Calculated properties

Crystal & Space group & Case & Theory & Remark & Result \\
\hline
HfS2 & P-3m1, trigonal & at the lattice parameters of PtS2 & PBE+D3(BJ) & - & DOS near EF (about ±0.2 eV) 0.090 states/eV per atom \\
FeYO3 & P63/mmc, hexagonal & +1.5% (0001) biaxial strain & LDA & not the ground state & DOS near EF (about ±0.2 eV) 0.750 states/eV per atom; spin polarization ratio near the Fermi energy -65.75 %; largest atomic spin magnetic moment 2.786 μ_B \\
In2O & Pn-3m & - & r²SCAN & - & DOS near EF (about ±0.2 eV) 0.411 states/eV per atom \\
PbMg2 & Fm-3m, cubic & external pressure of 2 GPa & PBE & - & DOS near EF (about ±0.2 eV) 0.090 states/eV per atom \\
Co2Pd & Cmcm & spins ferromagnetic & PBE & - & DOS near EF (about ±0.2 eV) 0.879 states/eV per atom; spin polarization ratio near the Fermi energy -68.42 %; largest atomic spin magnetic moment 1.816 μ_B \\
Ni2In3 & P-3m1 & - & revPBE & - & DOS near EF (about ±0.2 eV) 0.366 states/eV per atom \\
VTe2 & - & two-dimensional (2D) nanosheet & LDA & doubtful & DOS near EF (about ±0.2 eV) 0.750 states/eV per atom; spin polarization ratio near the Fermi energy -20.35 % \\
CaPd2As2 & I4/mmm & -4.5% biaxial strain in the (001) plane, other dimensions held & rSCAN & - & DOS near EF (about ±0.2 eV) 0.365 states/eV per atom; elastic strain energy 55.80 meV/atom; mean in-plane normal stress in the tension-positive convention -11.70 GPa \\
Zn2CaPSb & Pmmm, orthorhombic & - & LAK & doubtful & DOS near EF (about ±0.2 eV) 0.166 states/eV per atom \\
Pt3SSe5 & P3m1 & +2% biaxial strain in the (0001) plane & LDA & - & DOS near EF (about ±0.2 eV) 0.231 states/eV per atom; elastic strain energy 7.740 meV/atom; mean in-plane normal stress in the tension-positive convention 3.321 GPa \\
Sn2Ag4Na & R-3m, rhombohedral & - & r2SCAN+rVV10 & - & DOS near EF (about ±0.2 eV) 0.374 states/eV per atom \\
Ir3Pt2CoFe2 & Pmm2, orthorhombic & - & PBEsol & - & DOS near EF (about ±0.2 eV) 1.087 states/eV per atom; spin polarization ratio near the Fermi energy 6.63 %; largest atomic spin magnetic moment 2.859 μ_B \\
RuNbB & P-62m, hexagonal & -1.5% [11-20] uniaxial strain & PBE & - & DOS near EF (about ±0.2 eV) 0.635 states/eV per atom; applied uniaxial stress (σ > 0 for tension) -5.094 GPa \\
PdS2 & P-3m1, trigonal & - & optB86b-vdW & - & DOS near EF (about ±0.2 eV) 0.328 states/eV per atom; avg. Fermi velocity vF 4.262 10⁵ m/s \\
Ga3Y & Pm-3m, cubic & - & LDA & - & DOS near EF (about ±0.2 eV) 0.428 states/eV per atom; polycrystalline shear modulus in the Voigt-Reuss-Hill approximation 45.53 GPa; E_Hill 115.0 GPa; C11 142.3 GPa; C12 50.26 GPa; C44 45.21 GPa \\
ZrSiSe4 & Cmmm & - & r2SCAN+rVV10 & - & DOS near EF (about ±0.2 eV) 0.148 states/eV per atom \\